Calculated properties

We ran HSE06 on the (10-10) surface of Y2Fe3Si (P63/mmc) (8.8 Å film) (remark: doubtful: the result may have an error that comes from the set-up or the analysis) and found that its maximum site-projected spin moment is 2.964 μ_B.

We ran PBEsol on the SrSbS$_2$I(110) surface (No. 11) (12.6 Å film) (remark: doubtful: the cells may differ in a second way, such as a distortion that only some of them made, so their differences needn't come from the stated change) and found that its surface energy σ is 0.17 J m⁻².

When MnRhCl$_6$ (No. 5) is calculated with PBEsol+DMFT, the largest local d moment surviving at long times in the paramagnet is 4.062 μ_B and the max. instantaneous d moment is 4.146 μ_B.

We ran optB88-vdW on a thin film exposing the (100) face of In$_8$Al (about 10 Å thick, with Pb for the outermost In) and found that its work function is 3.68 eV.

When Hf3FeCo2 (P-3m1) is calculated with r²SCAN+rVV10, the N(E) within ~0.4 eV of E$_F$ is 0.441 states/eV per atom, the spin polarization near E$_F$ is 50.94 % and the maximum site-projected spin moment is 1.343 μ_B.

We ran PBEsol+DMFT on a neutral molybdenum-site vacancy (next to 12 Al) in Mo$_2$CuAl$_9$ (No. 149) (36-atom cell) and found that its largest local d moment surviving at long times in the paramagnet is 0.253 μ_B and its max. instantaneous d moment is 1.766 μ_B.

When Ta$_5$Al$_6$ (No. 65) is calculated with EAM (force field) (remark: doubtful: it relaxed to a cell whose proportions differ from the given one's by over 8%), the mean atomic volume is 18.1 Å³ per atom.

We ran r2SCAN on an iodine dopant on a selenium site (next to 3 Cd and 1 Zn) in ordered Cd$_{0.375}$Zn$_{0.625}$S$_{0.625}$Se$_{0.375}$ (No. 6) (1 in 6) and found that its a is 6.988 Å, its b lattice parameter is 4.014 Å, its c lattice constant is 13.63 Å, its ⟨d⟩ from the doped site to its 4 NNs is 2.926 Å and its lattice volume change on a per-atom basis is 3.010 %.

We ran r2SCAN on a zinc dopant on a germanium site in Mn$_2$Ge (No. 194) (1 in 12) and found that its N(E) within ~0.4 eV of E$_F$ is 0.609 states/eV per atom, its spin polarization near E$_F$ is -28.75 %, its net spin magnetisation per cell is 77.94 μ_B and its maximum site-projected spin moment is 3.479 μ_B.

When Na substituting for Ni in L12 PtNi3 (Pm-3m) (1 in 24) is calculated with r2SCAN, the substitution energy is 1.41 eV.

We ran N12 on a neutral niobium antisite on the zinc site in Nb$_2$Rh$_9$Zn (No. 123) (48-atom cell, from the pure elements) (remark: doubtful: it includes the strain energy of another functional's geometry) and found that its formation energy is -1.48 eV.

When the Ti$_5$In$_2$Sb(100) surface (No. 139) (10.4 Å film) is calculated with HSE12s (remark: doubtful: it includes the strain energy of another functional's geometry), the surface energy σ is 1.58 J m⁻².

We ran PET-OMat-S (machine-learned potential) on Cu$_2$MoBr$_6$ (No. 148) (remark: doubtful: it includes the strain energy of another functional's geometry) and found that its formation energy is -0.54 eV per atom.

When BaReF$_6$ (No. 166) is calculated with PBEsol, the calculated largest E$_g$ near the Fermi energy is 1.592 eV and the calculated gap between the highest occupied and lowest unoccupied levels is 1.592 eV.

When the (010) surface of Ti3AuAl2 (Cmmm) (5.9 Å film) is calculated with PBEsol, the N(E) within ~0.2 eV of E$_F$ is 1.425 states/eV per atom.

When a sulfur dopant on an oxygen site (site 4 of 4) in Ba$_3$Sr$_4$O$_7$ (No. 71) (1 in 14) is calculated with r²SCAN+D3(BJ), the calculated largest E$_g$ near the Fermi energy is 2.823 eV and the calculated gap between the highest occupied and lowest unoccupied levels is 2.823 eV.

We ran rVV10 on BiSbSeTe$_2$ (No. 166) (remark: without LO-TO splitting) and found that its maximum zone-center phonon frequency (no LO-TO splitting) is 165 cm⁻¹.

We ran PBEsol on the KNa$_2$VO$_4$(100) surface (No. 121) (11.5 Å film) and found that its electron affinity is 2.63 eV.

When a calcium dopant on a magnesium site in MgPt$_3$O$_6$ (No. 65) (1 in 6) is calculated with DD-PBE0, the calculated largest E$_g$ near the Fermi energy is 0.858 eV and the calculated gap between the highest occupied and lowest unoccupied levels is 0.858 eV.

When a neutral interstitial hydrogen atom in Ba$_2$AuP (No. 166) (28-atom cell) is calculated with r²SCAN+D3(BJ)-ATM (remark: doubtful), the net spin magnetisation per cell is 0.247 μ_B and the maximum site-projected spin moment is 0.009 μ_B.

When the Y$_3$Cu$_2$(100) surface (No. 65) (4.4 Å film) is calculated with HSE06, the work function is 2.95 eV.

We ran AK13 on Ga$_2$Al$_4$As$_5$Sb (No. 8) and found that its calculated largest E$_g$ near the Fermi energy is 1.817 eV and its calculated gap between the highest occupied and lowest unoccupied levels is 1.817 eV.

We ran LDA on Ti$_2$CSb (No. 194) and found that its calculated band gap E$_g$ is 0.00 eV.

We ran HSE06 on a thin film exposing the (100) face of LaPdGaAl$_2$ (about 9 Å thick ({100} on the underlying tetragonal axes)) and found that its calculated band gap E$_g$ is 0.00 eV.